crystal & space group & system & functional & result \\
\hline
HfWO5 & No. 6 & - & DFT-PBEsol & V/N 13.6 Å³/atom \\
Pb2ZrTiO6 & P4mm & - & DFT (LDA) & computed band-gap energy 1.66 eV \\
RuNiAl2 & No. 123 & ε_biax = +1.6% in the (001) plane, all other strains zero & PBEsol+SOC & density of states within about 0.2 eV of the Fermi energy 0.354 states/eV per atom; average v_F 5.196 10⁵ m/s \\
ordered Hf0.5Zr0.5O2 & No. 59 & - & DFT-r2SCAN & V/N 11.1 Å³/atom \\